DFT results

Within r²SCAN with HSE06 band edges, interstitial O in Ruddlesden–Popper Sr3Ti2O7 (space group I4/mmm) (in the growth that favours it most) is found to have a defect formation energy E^f for a mid-gap Fermi level of 1.83 eV. Within r²SCAN with HSE06 band edges, a chlorine-for-oxygen substitution (ClO) in hexagonal BaO9Si4 (space group P-6c2, hexagonal) (12l Wyckoff site, x = 0.11, y = 0.44, z = 0.11, chemical potential limit most favouring the defect) is found to have a defect formation energy E^f for a mid-gap Fermi level of 2.45 eV.